First-principles data

DFT (r2SCAN) run on Ta2W15In2Sb (space group Amm2, #38) finished: magnetic moment = 0.0 μB per atom
r2SCAN+rVV10 run on Rb3BiSe3 (space group P2_13, #198) finished: magnetic moment = 0.0 μB per atom
r2SCAN+rVV10 run on Pd2ThS4 (space group I4_1/a, #88) finished: magnetic moment = 0.0 μB per atom
DFT (r2SCAN) run on Bi3NiGe2Sb3O18 (space group P321, #150) finished: magnetic moment = 0.0 μB per atom
DFT (r2SCAN) run on TaC (space group I4/mmm, #139) finished: magnetic moment = 0.0 μB per atom
DFT (PBEsol) run on Sc3WRe5 (space group R-3m) finished: magnetic moment = 0.0 μB per atom
DFT (r2SCAN) run on HfTa2C (space group R-3m, #166) finished: magnetic moment = 0.0 μB per atom
HSEsol run on Ga13Al14Ge2As27 (space group R3) finished: magnetic moment = 0.0 μB per atom
DFT (r2SCAN) run on perovskite SmInO3 (remark: 4f moments left out) finished: magnetic moment = 0.0 μB per atom
hybrid DFT (HSE06) run on Zn2Ge5N8 (space group P-42m) finished: magnetic moment = 0.0 μB per atom
DFT (r2SCAN) run on LiNd4AlO8 (space group Cmmm, #65) (remark: 4f moments left out) finished: magnetic moment = 0.0 μB per atom
DFT (r2SCAN) run on Sc10Zr10Ru15Ag9Si (space group I4) finished: magnetic moment = 0.0 μB per atom